First-principles data

According to r²SCAN+rVV10, the reaction O-H* + SnMe(NMe2)3 → O-Sn(NMe2)3* + CH4 (first ligand exchange) on α-cristobalite SiO2(101) slab with 4.9 single Si–OH groups per square nanometer of surface (lateral cell size 1.63 nm²) has an E_HOMO − E_vac of the slab before the reaction step of -8.31 eV, a pre-reaction slab LUMO (vs. vacuum) of -1.60 eV and an outward dipole moment of the cell at the transition state relative to the unreacted surface of 0.80 e Å.